Calculated properties

| compound | space group | system | method | result |
|---|---|---|---|---|
| MoRh$_{2}$ | Cmcm, orthorhombic | - | DFT-PBEsol | electronic DOS in a window of about ±0.2 eV centered on the Fermi energy 0.884 states/eV per atom; Hill-averaged shear modulus G$_{H}$ 154.4 GPa; Hill-averaged Young's modulus 395.6 GPa; orientationally averaged unscreened plasma frequency 4.792 eV; (ρλ)_avg over directions 8.928 10⁻¹⁶ Ω m²; Poisson's ratio (Voigt–Reuss–Hill average) 0.281 |
| CaY$_{3}$Pt$_{4}$Zn$_{2}$ | C2, monoclinic | on the lattice of CaY3Pt4Cd2 | r2SCAN+SOC | electronic DOS in a window of about ±0.2 eV centered on the Fermi energy 0.501 states/eV per atom |
| YNi$_{4}$Al | Cmmm, orthorhombic | - | DFT-r2SCAN | electronic DOS in a window of about ±0.2 eV centered on the Fermi energy 0.537 states/eV per atom |
| NbRuSi | P$\bar{6}$m2, hexagonal | - | GW (G0W0 from PBEsol) | electronic DOS in a window of about ±0.2 eV centered on the Fermi energy 0.497 states/eV per atom; avg. Fermi velocity v$_{F}$ 5.608 10⁵ m/s |
| BaPtAu$_{4}$ | Cmmm, orthorhombic | at 2 GPa | DFT-r2SCAN | electronic DOS in a window of about ±0.2 eV centered on the Fermi energy 0.277 states/eV per atom |
| ordered Hf$_{0.5}$Zr$_{0.5}$Au | P4mm, tetragonal | - | rev-vdW-DF2 | electronic DOS in a window of about ±0.2 eV centered on the Fermi energy 0.519 states/eV per atom; avg. Fermi velocity v$_{F}$ 4.684 10⁵ m/s |
| B2 CoGa | Pm-3m | - | WC | electronic DOS in a window of about ±0.2 eV centered on the Fermi energy 0.736 states/eV per atom; avg. Fermi velocity v$_{F}$ 2.615 10⁵ m/s |
| Nb$_{2}$Pd$_{3}$ | Immm, orthorhombic | -1.5% uniaxial strain along [010] | OFR2 | electronic DOS in a window of about ±0.2 eV centered on the Fermi energy 0.720 states/eV per atom |
| LiGaGe | F-43m | on the lattice of LiAlGe | optB88-vdW | electronic DOS in a window of about ±0.2 eV centered on the Fermi energy 0.036 states/eV per atom |
| Nb$_{2}$IrPt$_{5}$ | I4/mmm, tetragonal | -3% uniaxial strain along [100], other dimensions held | DFT (LDA) | electronic DOS in a window of about ±0.2 eV centered on the Fermi energy 0.950 states/eV per atom |
| NbNiCuAl | F$\bar{4}$3m, cubic | - | mBEEF | electronic DOS in a window of about ±0.2 eV centered on the Fermi energy 0.511 states/eV per atom; avg. Fermi velocity v$_{F}$ 4.015 10⁵ m/s |
| MgLaZn | P$\bar{6}$2m, hexagonal | - | DFT-HSE06 | electronic DOS in a window of about ±0.2 eV centered on the Fermi energy 0.724 states/eV per atom; Hill-averaged shear modulus G$_{H}$ 20.52 GPa; Hill-averaged Young's modulus 53.10 GPa; elastic stiffness constant C$_{11}$ 60.53 GPa; elastic stiffness constant C$_{12}$ 34.08 GPa; elastic stiffness constant C$_{13}$ 30.22 GPa |